Computed values

AlPt6Cr (P4/mmm), using the CrPt6In cell parameters / PBEsol / density of electronic states g(E) within roughly 0.2 eV on either side of the Fermi level: 1.161 states/eV per atom / DOS spin polarization near E_F: 45.95 % / maximum site-projected spin moment: 2.706 μB / E_MAE (easy axis > 0): -0.042 meV/atom / uniaxial magnetocrystalline anisotropy constant K_u (positive for easy axis): -0.439 MJ/m³ / m_L (most magnetic element): 0.138 μB
CrTi2MoN4 (R3m) / r2SCAN / density of electronic states g(E) within roughly 0.2 eV on either side of the Fermi level: 0.410 states/eV per atom / DOS spin polarization near E_F: 9.03 % / maximum site-projected spin moment: 2.607 μB
Ir3Co (I4/mmm), +1% uniaxial strain along [001] / HSE12s / density of electronic states g(E) within roughly 0.2 eV on either side of the Fermi level: 0.435 states/eV per atom / DOS spin polarization near E_F: 1.22 % / maximum site-projected spin moment: 2.550 μB
InPtMnTi (F-43m), using the TiMnPtAl cell parameters / rSCAN (remark: doubtful) / density of electronic states g(E) within roughly 0.2 eV on either side of the Fermi level: 0.801 states/eV per atom / average Fermi velocity: 3.188 10⁵ m/s / DOS spin polarization near E_F: -37.07 % / maximum site-projected spin moment: 2.547 μB
Ca5Ga4Pb (P4/mmm) / vdW-DF3-opt1 / density of electronic states g(E) within roughly 0.2 eV on either side of the Fermi level: 0.450 states/eV per atom
HgCd3S3Se (P4/mmm) / LAK / density of electronic states g(E) within roughly 0.2 eV on either side of the Fermi level: 0.104 states/eV per atom
TaCo4Au (F-43m), spins alternating (001) planes / HSE06 / density of electronic states g(E) within roughly 0.2 eV on either side of the Fermi level: 0.400 states/eV per atom / DOS spin polarization near E_F: 4.18 % / maximum site-projected spin moment: 1.575 μB
Ag2Ni (C2/m), under 16 GPa / PBEsol / density of electronic states g(E) within roughly 0.2 eV on either side of the Fermi level: 0.644 states/eV per atom / DOS spin polarization near E_F: -13.80 % / maximum site-projected spin moment: 0.127 μB
Ti3HfC4 (Cmmm) / rSCAN / density of electronic states g(E) within roughly 0.2 eV on either side of the Fermi level: 0.131 states/eV per atom
Hf4BP3 (Pm-3m) / PBEsol / density of electronic states g(E) within roughly 0.2 eV on either side of the Fermi level: 0.334 states/eV per atom / Voigt–Reuss–Hill shear modulus: 96.42 GPa / modulus of elasticity (Hill average): 241.9 GPa / elastic tensor component C11: 407.0 GPa / elastic tensor component C12: 43.08 GPa / elastic tensor component C44: 61.21 GPa
PdNiCo2 (P21/m), using the Co2NiCu cell parameters / r2SCAN / density of electronic states g(E) within roughly 0.2 eV on either side of the Fermi level: 0.895 states/eV per atom / DOS spin polarization near E_F: -74.27 % / maximum site-projected spin moment: 1.870 μB
SnNi5P (P4/mmm) / HSE12s+SOC / density of electronic states g(E) within roughly 0.2 eV on either side of the Fermi level: 0.385 states/eV per atom
In2GaPBi2 (I-4m2) / LDA / density of electronic states g(E) within roughly 0.2 eV on either side of the Fermi level: 0.104 states/eV per atom
InSn4AuSb4 (P2) / PBEsol / density of electronic states g(E) within roughly 0.2 eV on either side of the Fermi level: 0.494 states/eV per atom
GaCu2AuS4 (I-42m) / r2SCAN / density of electronic states g(E) within roughly 0.2 eV on either side of the Fermi level: 0.644 states/eV per atom
In5AsSb4 (R-3m), at 2 GPa / r2SCAN / density of electronic states g(E) within roughly 0.2 eV on either side of the Fermi level: 0.584 states/eV per atom
SnGePb4 (Cm), at 4 GPa / OFR2 / density of electronic states g(E) within roughly 0.2 eV on either side of the Fermi level: 0.178 states/eV per atom
Cu (Im-3m) / rSCAN / density of electronic states g(E) within roughly 0.2 eV on either side of the Fermi level: 0.289 states/eV per atom / average Fermi velocity: 11.62 10⁵ m/s
Fe2InN (P63/mmc) / HSE06 / density of electronic states g(E) within roughly 0.2 eV on either side of the Fermi level: 0.368 states/eV per atom / DOS spin polarization near E_F: -15.22 % / maximum site-projected spin moment: 3.134 μB
Ni2PtRu6 (P-3m1), using the Fe6PtNi2 cell parameters / AM05 / density of electronic states g(E) within roughly 0.2 eV on either side of the Fermi level: 1.124 states/eV per atom
HfTaS2Te2 (P3m1) / HSE03 / density of electronic states g(E) within roughly 0.2 eV on either side of the Fermi level: 0.463 states/eV per atom
Mn2CoGe (P4/mmm), -3% biaxial strain in the (001) plane / HSE12 (remark: doubtful: it relaxed to a cell whose proportions differ from the given one's by over 8%) / density of electronic states g(E) within roughly 0.2 eV on either side of the Fermi level: 0.210 states/eV per atom / DOS spin polarization near E_F: 8.83 % / maximum site-projected spin moment: 4.300 μB / elastic strain energy: 14.19 meV/atom / average in-plane stress (σ_xx + σ_yy)/2 (tensile > 0): -4.618 GPa
Ga2PN (Amm2) / LDA / density of electronic states g(E) within roughly 0.2 eV on either side of the Fermi level: 0.024 states/eV per atom
B1 ZnS, -2.4% biaxial strain in (001), no Poisson relaxation / r2SCAN+D3(BJ) / density of electronic states g(E) within roughly 0.2 eV on either side of the Fermi level: 0.083 states/eV per atom / elastic strain energy: 15.73 meV/atom / average in-plane stress (σ_xx + σ_yy)/2 (tensile > 0): -6.566 GPa